formula	space group	system	functional	remark	result
β-trisilicon tetranitride	-	C_N–C_Si, charge 0, spin 1/2, on the N site with 3 Si at a mean 1.73 Å, about Cs symmetry, nucleus: Si with 3 N at 1.73 to 1.75 Å and 1 C at 1.86 Å, 1.86 Å from the atom with the most spin	HSE06	the isotropic part lacks core polarization	isotropic ²⁹Si hyperfine coupling a 43.3 MHz; axial ²⁹Si hyperfine coupling b (A∥ = a + 2b) -1.51 MHz
InGaZnO4 (amorphous, quench rate = 270 K/ps)	-	O atom (bonded to 2 In and 1 Zn; 3.45 Å from the defect) at an O vacancy holding one H (charge -1; as H on metal; the missing O was bonded to 1 In and 3 Zn; nearest metals In at 1.6 Å, In at 1.8 Å, Zn at 2.0 Å, Zn at 3.6 Å and In at 3.9 Å)	r²SCAN	such values missed their lab check; a learned potential made the glass; metals trap two of the electrons, and in HSE06 such forms are almost never as stable as charge +1; includes a lasting rearrangement of the glass	quadrupole coupling C_Q of ¹⁷O 3.60 MHz; field-gradient asymmetry η 0.89
amorphous In-Zn oxide (In:Zn = 1:3)	-	O atom (bonded to 2 In and 2 Zn; 3.58 Å from the defect) at an O vacancy (charge 0; the missing O was bonded to 1 In and 3 Zn; nearest metals Zn at 1.7 Å, In at 1.9 Å, Zn at 1.9 Å, Zn at 2.2 Å and Zn at 3.0 Å)	r²SCAN	not checked against measurements; a learned potential made the glass; it may ionize in a larger cell; with the core hole its sign may differ	initial-state O 1s binding-energy shift (relative to its element's mean in the defect-free film) 0.43 eV; initial-state O 1s binding-energy shift (relative to the same atom without the defect) -0.06 eV
clean NiAl(110) surface	-	P atom (bonded to 2 Ni and 2 Al of the surface) of reacted PCl3 (split into P (on Al and Ni) and 3 × Cl (on Al and Ni)), coverage 1.08 per nm²	PBEsol ΔSCF on r2SCAN+rVV10 geometries	not checked against measurements; other products may be lower	core-level P 2p3/2 binding-energy shift (relative to P bonded to 3 Cl in gaseous PCl3, after adding the adsorbate-free surface's work function) -6.79 eV
decomposition of surface-bound CH2CH2CHC to surface-bound CHCH2CHC and hydrogen adatom on Ir(211)	-	-	RPBE//rev-vdW-DF2	-	activation barrier from the adsorbed reactant 0.33 eV
the gas-phase dissociative electron attachment e⁻ + InH2(OEt) → InH(OEt)⁻ + H	-	-	ωB97M-V//ωB97X-D3(BJ)	not checked against measurements	thermochemical threshold energy at 0 K 1.11 eV
a-In–Ga–Zn–O with cation ratio In:Ga:Zn = 1:3:6	-	O atom (bonded to 1 In and 2 Ga; to 1 In, 2 Ga and 1 Zn without the defect; 2.93 Å from the defect) at an O vacancy holding one H (charge -1; as H on metal; the missing O was bonded to 1 Ga and 3 Zn; nearest metals Zn at 1.4 Å, Zn at 1.4 Å, Zn at 1.6 Å, Zn at 3.4 Å and Zn at 3.4 Å)	LAK on r2SCAN geometries	such values missed their lab check; a learned potential made the glass; metals trap two of the electrons, and in HSE06 such forms are almost never as stable as charge +1	quadrupole coupling C_Q of ¹⁷O 3.55 MHz
elementary step SiHCl2* + * → SiCl2* + H* on Mo5Si3(110) with Si termination	-	-	r2SCAN+rVV10//rev-vdW-DF2	not checked against measurements	reaction energy (each species adsorbed separately) -0.10 eV
aqueous-phase [Co(C2H4NO2)(H2O)4]2+	-	octahedral, singlet, ligand bound by 1 amine N and 1 carboxyl O; ligand, in any protonation state: glycinate	ωB97M-V/SMD//B3LYP-D4 with no outer waters	-	Wiberg bond order from Co to the ligand's carboxyl O 0.48; Wiberg bond order from Co to the ligand's amine N 0.51; lowest Wiberg bond order from Co to water 0.27; highest Wiberg bond order from Co to water 0.34
Sb-substituted PtSi(011) (Si-terminated, one Si → Sb, site depth 1.9 Å)	-	axes b < a < c	r2SCAN+rVV10 on rescaled rev-vdW-DF2 geometries	the same calculation in rev-vdW-DF2 missed its lab check on pure metals; run without spin, though it may be magnetic; metastable, as the impurity lies lower away from the site	substitution energy (Sb taken from gaseous SbH3 minus 3/2 H2, Si returned to solid Si) 0.04 eV; segregation energy (from the like site 5.1 Å deep, negative if this site is favored) -0.22 eV
indium on the boron site in freestanding monolayer h-BN	-	-	r2SCAN+rVV10	the electrons may not be bound; the conduction band edge is a weakly bound state; such values missed their lab check	transition level below conduction band (-1/-2) -0.44 eV
wurtzite AlN alloyed with Lu at 8.33% of the cation sites	-	(0001) film at 0% biaxial strain, one quasi-random Al44Lu4N48 cell, uniform polarization reversal through the layered hexagonal structure	r2SCAN+rVV10	not checked against measurements	switching barrier 402.0 meV per formula unit; energy of the reversed state relative to the start, with the dopants left in place 0.3 meV per formula unit; spontaneous polarization (half the charge switched along c) 128.2 μC/cm²
a free-standing (10-10) film of 6 cation layers cut from wurtzite (P63mc) GaN	-	2×1 cell, with 2 H2O taken up on each face per 33 Å² cell	one-shot HSE06 on r2SCAN+rVV10 orbitals and geometries	this method missed its lab check; sensitive to the arrangement of H; the k-mesh can miss a band edge	ionisation energy (from the bulk band edge, mean of both faces) 6.98 eV
SiMe3(OEt) adsorbed on Co(0001), with a full layer of H in fcc hollows	-	coverage 1.19 per nm², intact	r2SCAN+rVV10	-	shortest nonbonded distance from adsorbate H to surface Co 2.87 Å
bare Cu(111) surface	-	reaction [C6H6N]* + SiH2I2 → I* + [C6H6N]SiH2I at a full inhibitor layer of aniline (bound by aniline → C6H6N* + ½ H2; 5.4 per nm²), less one molecule per cell,, 1.48 nm² cell	rev-vdW-DF2//r2SCAN+rVV10	not checked against measurements; the top may be a constrained point on the way into the layer	transition-state energy (relative to the separated reactants) 0.67 eV
gaseous Ir(OMe)	-	name: methoxoiridium	PBE0-D3(BJ)//ωB97X-D3(BJ)	not checked against measurements; not a one-electron transition, so may not be a spectrum's first strong band	vertical ionization energy 8.23 eV
first transition state in the aqueous cleavage of the Si-C bond of SiF3-CH2SiH3 (a cluster model of SiC or SiCO) by acid hydrolysis with H3O⁺	-	3 further explicit waters, etchant at 1 mol/L, associative path; at this point: Si-O forms	ωB97M-V/SMD//B3LYP-D4	the vibrations don't confirm a saddle	Si-C Wiberg bond order (bond to the leaving group) 0.83; intrinsic atomic orbital charge on the central Si 2.01 e; intrinsic atomic orbital charge on the leaving C -1.15 e; Si-O Wiberg bond order (forming bond) 0.06
YAG (Y3Al5O12)	Ia-3d	Ga on Al's site, on the 24d site with 4 O neighbours at a mean 1.77 Å	HSE06	this charge state isn't settled	distance from the Ga atom to its nearest neighbour, O (charge 0) 1.84 Å; displacement of the Ga atom from the lattice site (charge 0) 0.00 Å
bare p(2×2) reconstruction of Ge(100), dimers buckled	-	reaction MoO2Cl* → MoO2* + Cl* (further dissociation; following MoO2Cl2 → MoO2Cl* + Cl*; the grafted Mo is bonded to three Ge of the surface), 1.28 nm² cell	RPBE//r2SCAN+rVV10	not checked against measurements	reaction energy 0.78 eV
reaction Ti(N(CH3)2)3(Cp)* → Ti(cyclo[CCHCHCHCH])(N(CH3)2)3* + H* on Al-terminated Al3Ti(110)	-	-	r2SCAN+rVV10//rev-vdW-DF2	this method puts whole depositions too far uphill	reaction energy (each species adsorbed separately) 0.06 eV
isolated neutral Rb–Tl diatomic system	-	lowest electronic state found, relative to the separate atoms	scalar-relativistic CCSD(T)	not checked against measurements; lacks spin-orbit coupling, which matters here	interaction energy (1.8 Å apart) 14.17 eV; interaction energy (2 Å apart) 7.408 eV; interaction energy (2.2 Å apart) 3.838 eV; interaction energy (2.4 Å apart) 1.918 eV; interaction energy (2.6 Å apart) 0.901 eV; interaction energy (2.8 Å apart) 0.394 eV
Sn(OMe)4 adsorbed on α-cristobalite SiO2(101) with 4.9 single silanols per nm²	-	coverage 0.61 per nm², intact	ωB97M-V//r2SCAN+rVV10	the same calculation in r2SCAN+rVV10 missed its lab check	adsorption energy (negative if bound) -1.64 eV
one H2 molecule on free-standing monolayer 1H-WSe2 with two Se vacancies, one in each face and as close as they can be	-	-	rev-vdW-DF2 on r2SCAN+rVV10 geometries	r2SCAN+rVV10 missed its lab check on the few such cases measured; the gas bonds to the opening on its way, and may stay there; the molecule splits and forms again on the way; the molecule can also react with the sheet; partly strain, at r2SCAN+rVV10's lattice constant	energy relative to the free gas (at the transition state for passing through) 1.06 eV; barrier to pass through the sheet from its physisorption well 1.15 eV
isolated neutral V–Hf diatomic system	-	lowest electronic state found, relative to the separate atoms	scalar-relativistic PBE0	not checked against measurements; lacks spin-orbit coupling, which matters here	interaction energy (1 Å apart) 123.9 eV; interaction energy (1.1 Å apart) 75.07 eV; interaction energy (1.2 Å apart) 45.03 eV; interaction energy (1.3 Å apart) 26.42 eV; interaction energy (1.4 Å apart) 14.98 eV; interaction energy (1.5 Å apart) 7.855 eV